MoF6/hydroxylated wz-ZnO(0001) with a bridging OH coverage of 5.6 nm⁻², molecular adsorption, coverage 0.92 nm⁻²
functional: r²SCAN+rVV10
remark: partly dissociated, with a bond stretched by over 18%; the slab has an unscreened polarization field; a bond of the surface opens
shortest bond from adsorbate F to surface Zn: 2.15 Å
shortest bond from adsorbate Mo to surface O: 1.71 Å
shortest hydrogen bond (O-H···F, from the surface's H to the acceptor): 1.69 Å
largest change in Mo-F bond length on adsorption: 0.349 Å